First-principles data

interstitial Si atom in the vicinity of the SiO2/Si3N4 interface, located 2.3 Å inside the amorphous Si3N4 layer from interface 1, coordinated by 2 N at charge +2 and by 1 N + 3 Si at charge -2
functional: r2SCAN meta-GGA
remark: one site in one model; includes a wider rearrangement of the stack; the defect moves or rebonds away from this site; not converged with the cell's size; the same calculation in HSE06 missed its lab check
ε(-1/-2) − E_VBM, a-Si3N4: 2.44 eV

V_N near the a-Al2O3/a-Si3N4 interface, site in the amorphous Si3N4 film, 3.1 Å off interface 2, CN = 3 (Si)
functional: HSE06 hybrid DFT
remark: one site in one model; one charge is only metastable; the glass itself may hold the carrier; the carrier is trapped on other atoms nearby; not converged with the cell's size; this method missed its lab check
ε(+2/+1) − E_VBM, a-Si3N4: -0.06 eV
E_CBM(a-Si3N4) − ε(+2/+1): 4.51 eV
ε(+2/+1) − E_VBM, a-Al2O3: 2.07 eV
E_CBM(a-Al2O3) − ε(+2/+1): 3.37 eV